First-principles data

Crystal; Case; Functional; Result
[TeO₃]²⁻(aq); trigonal pyramid, spin singlet; ωB97M-V/SMD//B3LYP-D4 with no outer waters; "highest occupied MO energy -8.458 eV; LUMO energy (may be a diffuse state) 1.069 eV; solvation energy ΔE_solv in implicit solvent -1015.0 kJ/mol; dipole moment in the center-of-mass frame 9.84 D"
[Sn(C₃H₂O₄)₂(H₂O)₂](aq); "octahedral, singlet, ligand bound by 4 carboxyl O; ligand, in any protonation state: malonate"; ωB97M-V/SMD//B3LYP-D4 with no outer waters; "highest occupied MO energy -10.429 eV; LUMO energy (may be a diffuse state) 0.105 eV; solvation energy ΔE_solv in implicit solvent -276.4 kJ/mol; molecular dipole moment 16.92 D"